PBEsol predicts that ZnCdSSe (P3m1, #156) has an average volume per atom of 23 Å3/atom.
rVV10 gives Zn<sub>Sb</sub> (next to 6 Se) in GeSb<sub>2</sub>Se<sub>2</sub>Te<sub>2</sub> (R3m, #160) (sublattice concentration 1/8) a theoretical E<sub>gap</sub> (HOMO-LUMO) of 0.000 eV.